According to DFT-PBEsol, Al4CdGa4Li3Ti4 (space group Fmm2, #42) has a heat of formation of -0.33 eV/atom. According to DFT (r2SCAN), Co2CuPt3 (space group P4/mmm, #123) (remark: doubtful: it includes the strain energy of another functional's geometry) has a heat of formation of -0.16 eV/atom. According to LAK, BiBrClO4SbSr2 (space group Pm, #6) (remark: doubtful: it includes the strain energy of another functional's geometry) has a heat of formation of -2.30 eV/atom. According to MACE-MPA-0 (machine-learned potential), AlNi2Pt2Si7 (space group Fmm2, #42) has a heat of formation of -0.44 eV/atom. According to DFT-PBEsol, Cd2OS (space group I-42d, #122) has a heat of formation of -0.79 eV/atom. According to DFT-PBEsol, SrAu2Cu (space group R-3m) has a heat of formation of -0.42 eV/atom. At the DFT (LDA) level, Ag3AuCr2Pd2 (space group Fmmm, #69) (remark: doubtful: it includes the strain energy of another functional's geometry) shows a heat of formation of 0.21 eV/atom. According to DFT (r2SCAN), CTi3 (space group Immm, #71) has a heat of formation of -0.52 eV/atom.